First-principles data

* Mn2ZnGe in P4/mmm: r2SCAN wavelength (dip in reflectance) 440 nm, reflectance (dip in reflectance) 46 %
* TiPt2Cu in Pmmn: r2SCAN wavelength (dip in reflectance) 420 nm, reflectance (dip in reflectance) 52 %
* orthorhombic MgGaAl6 in Amm2: r2SCAN wavelength (dip in reflectance) 740 nm, reflectance (dip in reflectance) 82 %
* Sr5LaAg6 in Immm: r2SCAN wavelength (dip in reflectance) 550 nm, reflectance (dip in reflectance) 35 %
* SrCaInN in Cmcm: r2SCAN wavelength (dip in reflectance) 630 nm, reflectance (dip in reflectance) 36 %
* tetragonal Y5IrTe4 in I4/mmm: r2SCAN+rVV10 wavelength (dip in reflectance) 680 nm, reflectance (dip in reflectance) 20 %
* hexagonal Pt2InSn in P-6m2: r2SCAN wavelength (dip in reflectance) 480 nm, reflectance (dip in reflectance) 44 %
* NbO2 in P2/c: r2SCAN wavelength (dip in reflectance) 520 nm, reflectance (dip in reflectance) 19 %
* tetragonal LaCuAl2Si in I4mm: r2SCAN wavelength (dip in reflectance) 610 nm, reflectance (dip in reflectance) 52 %
* tetragonal TlAuS2 in P4/mbm: r2SCAN+rVV10 wavelength (dip in reflectance) 480 nm, reflectance (dip in reflectance) 33 %
* orthorhombic Ag4Zn5Sn in Immm: r2SCAN wavelength (dip in reflectance) 470 nm, reflectance (dip in reflectance) 56 %
* Zr6GaBi2 in P-62m: r2SCAN wavelength (dip in reflectance) 500 nm, reflectance (dip in reflectance) 39 %